First-principles data

Task: estimate the r2SCAN+rVV10 result for a shorted capacitor of polar (Pca21) ZrO2 (111) between Ni(111) electrodes (6 cation planes thick, fcc Ni strained to fit the film, abrupt single-domain model, polarization counted from cubic fluorite, at the interface that the polarization points away from) (remark: not checked against measurements).
Answer: areal number density of film O to electrode Ni contacts 13.1 per nm², min. contact length (film O to electrode Ni) 1.93 Å, average length of interfacial contacts between O atoms of the film and Ni atoms of the electrode 2.03 Å, areal number density of film Zr to electrode Ni contacts 28.4 per nm², min. contact length (film Zr to electrode Ni) 2.86 Å and average length of interfacial contacts between Zr atoms of the film and Ni atoms of the electrode 3.14 Å